* SiS2 in Pna21: r²SCAN+rVV10 computed band gap 3.44 eV
* orthorhombic ZnMg₂Li₃As₃ in Imm2, orthorhombic: DD-RSH-CAM with spin-orbit coupling computed band gap 1.95 eV
* Cs2PbGe in I41/a: HSE06 computed band gap 1.18 eV
* rhombohedral Ru₃CoSb₉Te₃ in R3, rhombohedral: r2SCAN computed band gap 0.32 eV